Calculations on MnFeCo6 [Fm-3m] (at the lattice parameters of MnFePd6) with SevenNet-l3i5 (machine-learned potential) yield a longitudinal speed of sound in a polycrystal of 4.148 km/s, a transverse speed of sound in a polycrystal of 2.196 km/s and an elastic Debye temperature of 297.4 K.

Calculations on Ni4Al3In [Im-3m] with PET-OMat-S (machine-learned potential) yield a longitudinal speed of sound in a polycrystal of 5.769 km/s, a transverse speed of sound in a polycrystal of 2.973 km/s and an elastic Debye temperature of 421.7 K.

With PET-OMat-S (machine-learned potential), we obtain for zinc-blende CuCl [F-43m] a longitudinal speed of sound in a polycrystal of 3.962 km/s, a transverse speed of sound in a polycrystal of 1.556 km/s and an elastic Debye temperature of 194.4 K. As measured, it has a longitudinal speed of sound of 3.512 km/s (zincblende, Hill average from single-crystal stiffnesses, ultrasonic pulse), a transverse speed of sound of 1.456 km/s (zincblende, Hill average from single-crystal stiffnesses, ultrasonic pulse) and a Debye temperature of 240 K (sphalerite, 300 K).

With MACE-MPA-0 (machine-learned potential), we obtain for MnCrGe2 [Fm-3m] a longitudinal speed of sound in a polycrystal of 2.835 km/s, a transverse speed of sound in a polycrystal of 0.770 km/s and an elastic Debye temperature of 108.7 K.